Computed values

Task: estimate the r2SCAN result for Sc17Ti4Ta4C21 (P-1).
Answer: shear modulus μ 116 GPa and modulus of elasticity 276 GPa

Q: What does r2SCAN+rVV10 give for As2CsSe3 (#62)?
A: The cell volume per atom is 30.6 Å³ per atom.

Q: What does r2SCAN give for As5BiGa9Ge2Si (#5)?
A: The shear modulus μ is 28 GPa and the modulus of elasticity is 73 GPa.

Q: What does r2SCAN+rVV10 give for Au2S4SiZn (#112)?
A: The cell volume per atom is 26.5 Å³ per atom.

Task: estimate the PBEsol result for LiHg2AlO4 (P2/c).
Answer: cell volume per atom 14.1 Å³ per atom

Q: What does r2SCAN give for CuK7O24Ta8 (#99)?
A: The density is 7.09 g/cm^3, the E_hull (compound itself excluded from the hull) is 38 meV atom⁻¹ and the E_coh per atom is 6.36 eV atom⁻¹.

Task: estimate the r2SCAN+rVV10 result for AsIn3Se3 (#25).
Answer: bulk modulus 33 GPa

Task: estimate the r2SCAN+U+rVV10 result for Cu3ScO6 (Cmmm).
Answer: calculated smallest direct band-gap energy Eg,dir 0.67 eV

Task: estimate the r2SCAN result for Ba7F48Ir8Zn (#1) (remark: the magnetic order is undecided).
Answer: net magnetic moment μ 0.12 μB per atom

Q: What does r2SCAN give for the (10-17) facet of B2Mg3O2 (#166)?
A: The E_surf is 1.37 J m-2.

Task: estimate the r2SCAN result for LaNb7O12 (#14).
Answer: cell volume per atom 12.5 Å³ per atom

Q: What does r2SCAN+D4 give for Hf2Te11 (#12)?
A: The bulk modulus is 19 GPa.